Q: What does r²SCAN+rVV10 give for a neutral Pb vacancy (V_Pb) in BaPb₃Te₄ in R3̄m (lead chemical potential at its upper limit)?
A: The ΔE_f is 2.6 eV.

Task: estimate the DFT-r2SCAN result for VMoSi₄ in P2.
Answer: mass per unit volume 5.55 g/cm3, ΔE vs. competing phases 15 meV/atom, crystal binding energy relative to isolated atoms 5.27 eV atom⁻¹ and electronic DOS g(E_F) 0.35 per eV per atom

Q: What does r²SCAN+rVV10 give for RbAuSe in Cmcm?
A: The net spin moment is 0.0 Bohr magnetons per atom.

Q: What does DFT-r2SCAN give for a (110) slab of Ba₃Rh₄Zn₄ in I4̄3m?
A: The surface energy σ is 0.9 J m-2.